First-principles data

Task: estimate the LC-ωPBE result for a threefold-coordinated Si atom with one dangling bond and three C neighbours, near the interface between SiO₂ and 4H-SiC(112̄0) (0.8 Å into the 4H-SiC from interface 1, total charge 0, reaction: Si• + H2 → Si-H + H) (remark: one path at one site in one model; the same calculation in HSE06 missed its lab check).
Answer: energy of the initial state relative to the neutral dangling bond alone and H2 in the gas 0.12 eV, energy of the transition state relative to the neutral dangling bond alone and H2 in the gas 0.79 eV, energy of the final state relative to the neutral dangling bond alone and H2 in the gas 0.62 eV and reaction energy from separated reactants to separated products 0.55 eV

Task: estimate the DFT (r2SCAN) result for a Si dangling bond (backed by two Si and one O) near the interface of SiO2 on Si(001) under 1.5% biaxial tension (0.7 Å into the Si from interface 2, total charge 0, reaction: Si• + H2 → Si-H + H) (remark: one path at one site in one model; the released atom ends up bonded, not free; the same calculation in HSE06 missed its lab check).
Answer: energy of the initial state relative to the neutral dangling bond alone and H2 in the gas 0.49 eV, energy of the transition state relative to the neutral dangling bond alone and H2 in the gas 0.96 eV, energy of the final state relative to the neutral dangling bond alone and H2 in the gas 0.40 eV and reaction energy from separated reactants to separated products 1.27 eV